Relaxed structures from a DFT study of one impact of a neutral 25 eV Ar atom on bare Cu(110); incident along the normal, on a line that passes 1.25 Å from Cu at the top and 1.01 Å from Cu 1.1 Å below the top

They can include metastable forms, forms that only their symmetry keeps from distorting, and reference structures, such as a clean host or a free molecule. Many lattices were held, and may come from another functional. Learned potentials proposed many of the starting structures, and made any amorphous part.

A slab (176 Cu atoms), relaxed in r2SCAN with the first 44 atoms held:
176
Lattice="10.07 10.6809 0 -5.035 14.2412 0 0 0 22.7" pbc="T T F"
Cu 1.259 1.78 2
Cu -1.259 5.34 2
Cu 1.259 5.34 2
Cu 3.776 5.34 2
Cu -1.259 8.901 2
Cu 1.259 8.901 2
Cu 3.776 8.901 2
Cu 6.294 8.901 2
Cu -3.776 12.461 2
Cu -1.259 12.461 2
Cu 1.259 12.461 2
Cu 3.776 12.461 2
Cu 6.294 12.461 2
Cu 8.811 12.461 2
Cu -1.259 16.021 2
Cu 1.259 16.021 2
Cu 3.776 16.021 2
Cu 6.294 16.021 2
Cu 1.259 19.582 2
Cu 3.776 19.582 2
Cu 6.294 19.582 2
Cu 3.776 23.142 2
Cu 0 0 3.259
Cu 0 3.56 3.259
Cu 2.517 3.56 3.259
Cu -2.517 7.121 3.259
Cu 0 7.121 3.259
Cu 2.518 7.121 3.259
Cu 5.035 7.121 3.259
Cu -2.518 10.681 3.259
Cu 0 10.681 3.259
Cu 2.518 10.681 3.259
Cu 5.035 10.681 3.259
Cu 7.553 10.681 3.259
Cu -2.518 14.241 3.259
Cu 0 14.241 3.259
Cu 2.518 14.241 3.259
Cu 5.035 14.241 3.259
Cu 7.553 14.241 3.259
Cu 0 17.801 3.259
Cu 2.518 17.801 3.259
Cu 5.035 17.801 3.259
Cu 2.518 21.362 3.259
Cu 5.035 21.362 3.259
Cu 1.255 1.782 4.519
Cu -1.26 5.342 4.519
Cu 1.254 5.34 4.519
Cu 3.774 5.338 4.519
Cu -1.262 8.903 4.519
Cu 1.255 8.898 4.519
Cu 3.776 8.901 4.519
Cu 6.297 8.904 4.519
Cu -3.778 12.463 4.519
Cu -1.264 12.46 4.519
Cu 1.256 12.458 4.519
Cu 3.778 12.464 4.519
Cu 6.298 12.462 4.519
Cu 8.812 12.46 4.519
Cu -1.263 16.019 4.519
Cu 1.258 16.021 4.519
Cu 3.78 16.024 4.519
Cu 6.297 16.02 4.519
Cu 1.261 19.585 4.519
Cu 3.78 19.583 4.519
Cu 6.295 19.58 4.519
Cu 3.779 23.14 4.519
Cu -0.001 0.001 5.775
Cu -0.002 3.568 5.775
Cu 2.514 3.561 5.776
Cu -2.519 7.121 5.775
Cu -0.003 7.127 5.776
Cu 2.515 7.117 5.776
Cu 5.035 7.124 5.775
Cu -2.52 10.689 5.775
Cu -0.003 10.682 5.776
Cu 2.516 10.678 5.775
Cu 5.036 10.685 5.776
Cu 7.553 10.675 5.776
Cu -2.52 14.248 5.776
Cu -0.003 14.238 5.776
Cu 2.518 14.244 5.775
Cu 5.036 14.241 5.776
Cu 7.552 14.234 5.775
Cu -0.002 17.799 5.775
Cu 2.519 17.806 5.776
Cu 5.036 17.796 5.776
Cu 2.519 21.361 5.776
Cu 5.035 21.355 5.775
Cu 1.254 1.783 7.033
Cu -1.261 5.343 7.033
Cu 1.253 5.341 7.033
Cu 3.773 5.338 7.032
Cu -1.263 8.903 7.033
Cu 1.254 8.898 7.032
Cu 3.774 8.901 7.032
Cu 6.295 8.904 7.032
Cu -3.779 12.463 7.033
Cu -1.264 12.461 7.033
Cu 1.255 12.459 7.032
Cu 3.776 12.464 7.032
Cu 6.296 12.462 7.032
Cu 8.811 12.46 7.033
Cu -1.264 16.019 7.032
Cu 1.257 16.022 7.032
Cu 3.778 16.024 7.032
Cu 6.296 16.02 7.033
Cu 1.258 19.585 7.032
Cu 3.779 19.582 7.032
Cu 6.294 19.58 7.033
Cu 3.778 23.14 7.033
Cu -0.001 3.564 8.272
Cu 2.519 3.562 8.273
Cu 0 7.125 8.273
Cu 2.518 7.119 8.272
Cu 5.033 7.123 8.271
Cu -2.519 10.685 8.272
Cu 0.001 10.682 8.273
Cu 2.517 10.68 8.271
Cu 5.031 10.683 8.272
Cu 7.547 10.677 8.273
Cu 10.067 10.681 8.271
Cu -2.517 14.245 8.273
Cu 0.001 14.24 8.272
Cu 2.515 14.243 8.271
Cu 5.03 14.24 8.273
Cu 7.548 14.238 8.272
Cu -0.001 17.8 8.271
Cu 2.514 17.803 8.272
Cu 5.03 17.798 8.273
Cu 7.55 17.802 8.271
Cu 2.512 21.361 8.273
Cu 5.031 21.358 8.272
Cu 1.254 1.783 9.596
Cu -1.261 5.343 9.595
Cu 1.253 5.341 9.597
Cu 3.773 5.337 9.597
Cu -1.263 8.904 9.596
Cu 1.254 8.898 9.597
Cu 3.774 8.9 9.596
Cu 6.294 8.904 9.598
Cu -3.779 12.463 9.595
Cu -1.264 12.461 9.597
Cu 1.255 12.458 9.597
Cu 3.775 12.464 9.597
Cu 6.296 12.461 9.598
Cu 8.811 12.459 9.595
Cu -1.264 16.019 9.597
Cu 1.256 16.021 9.596
Cu 3.777 16.024 9.598
Cu 6.296 16.018 9.596
Cu 1.258 19.585 9.597
Cu 3.778 19.581 9.598
Cu 6.294 19.579 9.595
Cu 3.778 23.139 9.596
Cu -0.004 3.57 10.744
Cu 2.512 3.563 10.743
Cu -0.005 7.131 10.743
Cu 2.512 7.116 10.742
Cu 5.036 7.124 10.742
Cu -2.521 10.691 10.744
Cu -0.006 10.684 10.743
Cu 2.514 10.675 10.742
Cu 5.038 10.685 10.742
Cu 7.555 10.671 10.743
Cu 10.069 10.68 10.744
Cu -0.006 14.236 10.742
Cu 2.518 14.245 10.742
Cu 5.038 14.239 10.743
Cu 7.553 14.23 10.744
Cu -2.523 14.251 10.743
Cu -0.004 17.796 10.742
Cu 2.52 17.806 10.742
Cu 5.037 17.792 10.743
Cu 7.551 17.801 10.744
Cu 2.521 21.359 10.743
Cu 5.036 21.351 10.744

A slab after an impact (176 Cu atoms), relaxed in r2SCAN with the first 44 atoms held:
176
Lattice="10.07 10.6809 0 -5.035 14.2412 0 0 0 22.7" pbc="T T F"
Cu 1.259 1.78 2
Cu -1.259 5.34 2
Cu 1.259 5.34 2
Cu 3.776 5.34 2
Cu -1.259 8.901 2
Cu 1.259 8.901 2
Cu 3.776 8.901 2
Cu 6.294 8.901 2
Cu -3.776 12.461 2
Cu -1.259 12.461 2
Cu 1.259 12.461 2
Cu 3.776 12.461 2
Cu 6.294 12.461 2
Cu 8.811 12.461 2
Cu -1.259 16.021 2
Cu 1.259 16.021 2
Cu 3.776 16.021 2
Cu 6.294 16.021 2
Cu 1.259 19.582 2
Cu 3.776 19.582 2
Cu 6.294 19.582 2
Cu 3.776 23.142 2
Cu 0 0 3.259
Cu 0 3.56 3.259
Cu 2.517 3.56 3.259
Cu -2.517 7.121 3.259
Cu 0 7.121 3.259
Cu 2.518 7.121 3.259
Cu 5.035 7.121 3.259
Cu -2.518 10.681 3.259
Cu 0 10.681 3.259
Cu 2.518 10.681 3.259
Cu 5.035 10.681 3.259
Cu 7.553 10.681 3.259
Cu -2.518 14.241 3.259
Cu 0 14.241 3.259
Cu 2.518 14.241 3.259
Cu 5.035 14.241 3.259
Cu 7.553 14.241 3.259
Cu 0 17.801 3.259
Cu 2.518 17.801 3.259
Cu 5.035 17.801 3.259
Cu 2.518 21.362 3.259
Cu 5.035 21.362 3.259
Cu 1.256 1.782 4.538
Cu -1.258 5.336 4.533
Cu 1.254 5.337 4.531
Cu 3.772 5.337 4.529
Cu -1.266 8.904 4.528
Cu 1.253 8.898 4.528
Cu 3.776 8.9 4.528
Cu 6.296 8.903 4.533
Cu -3.781 12.469 4.527
Cu -1.265 12.461 4.524
Cu 1.258 12.456 4.528
Cu 3.779 12.465 4.532
Cu 6.296 12.461 4.532
Cu 8.811 12.458 4.526
Cu -1.263 16.016 4.529
Cu 1.256 16.019 4.527
Cu 3.778 16.026 4.531
Cu 6.297 16.018 4.529
Cu 1.26 19.588 4.531
Cu 3.777 19.58 4.535
Cu 6.294 19.578 4.529
Cu 3.779 23.141 4.53
Cu -0.004 0.008 5.804
Cu 0.001 3.55 5.808
Cu 2.513 3.559 5.789
Cu -2.513 7.115 5.794
Cu -0.007 7.125 5.787
Cu 2.51 7.116 5.788
Cu 5.031 7.122 5.794
Cu -2.527 10.694 5.789
Cu -0.005 10.684 5.79
Cu 2.516 10.678 5.792
Cu 5.034 10.683 5.794
Cu 7.551 10.676 5.79
Cu -2.525 14.247 5.793
Cu -0.005 14.235 5.784
Cu 2.515 14.244 5.792
Cu 5.035 14.241 5.789
Cu 7.553 14.23 5.792
Cu -0.002 17.799 5.784
Cu 2.516 17.803 5.793
Cu 5.041 17.794 5.789
Cu 2.517 21.361 5.792
Cu 5.03 21.359 5.794
Cu 1.248 5.339 7.05
Cu 3.768 5.337 7.046
Cu -1.269 8.908 7.049
Cu -3.785 12.469 7.05
Cu -1.272 12.466 7.046
Cu 1.251 12.46 7.047
Cu -1.27 16.016 7.04
Cu 1.248 16.018 7.044
Cu 3.778 16.022 7.049
Cu 6.294 19.58 7.048
Cu 1.261 1.779 7.083
Cu -1.262 5.332 7.054
Cu 1.251 8.899 7.051
Cu 3.77 8.899 7.053
Cu 6.289 8.902 7.054
Cu 3.774 12.467 7.051
Cu 6.295 12.461 7.054
Cu 8.811 12.452 7.055
Cu 6.297 16.012 7.055
Cu 1.258 19.587 7.051
Cu 3.778 19.578 7.055
Cu 3.771 23.142 7.052
Cu -0.001 3.556 8.322
Cu 2.503 3.566 8.299
Cu -0.011 7.122 8.293
Cu 2.512 7.114 8.293
Cu 5.029 7.114 8.299
Cu -2.53 10.7 8.297
Cu -0.01 10.685 8.293
Cu 2.508 10.69 8.293
Cu 5.024 10.687 8.299
Cu 7.542 10.675 8.296
Cu -5.032 14.238 8.319
Cu -2.535 14.228 8.334
Cu -0.011 14.232 8.287
Cu 2.515 14.245 8.292
Cu 5.035 14.241 8.298
Cu 7.556 14.225 8.301
Cu -0.002 17.811 8.286
Cu 2.513 17.805 8.295
Cu 5.03 17.793 8.297
Cu 7.544 17.792 8.298
Cu 2.508 21.355 8.303
Cu 5.022 21.356 8.292
Cu -1.278 16.007 9.501
Cu -1.27 5.338 9.626
Cu 1.239 5.342 9.617
Cu 3.77 5.319 9.622
Cu -1.272 8.902 9.612
Cu 1.248 8.9 9.618
Cu 3.759 8.906 9.619
Cu 6.274 8.905 9.625
Cu 8.808 12.446 9.629
Cu -3.78 12.476 9.619
Cu -1.287 12.497 9.621
Cu 1.231 12.491 9.627
Cu 3.756 12.478 9.622
Cu 6.28 12.46 9.624
Cu 1.261 16.032 9.593
Cu 3.771 16.028 9.622
Cu 6.286 16.015 9.628
Cu 1.221 19.542 9.644
Cu 3.757 19.577 9.625
Cu 6.278 19.572 9.616
Cu 3.761 23.131 9.622
Cu 1.278 1.726 9.693
Cu -2.54 10.68 10.746
Cu -0.019 10.695 10.747
Cu -0.027 3.544 10.777
Cu 2.463 3.583 10.786
Cu -0.014 7.128 10.754
Cu 2.509 7.111 10.751
Cu 5.024 7.115 10.761
Cu 2.503 10.695 10.757
Cu 5.016 10.692 10.769
Cu 7.525 10.677 10.773
Cu 10.016 10.652 10.765
Cu 5.019 14.243 10.774
Cu 7.531 14.228 10.769
Cu -0.007 14.298 10.767
Cu 2.508 14.259 10.77
Cu -0.072 17.71 10.828
Cu 2.496 17.794 10.773
Cu 5.017 17.797 10.77
Cu 7.535 17.803 10.771
Cu 2.497 21.352 10.762
Cu 5.018 21.359 10.758
Cu -1.546 15.913 11.8
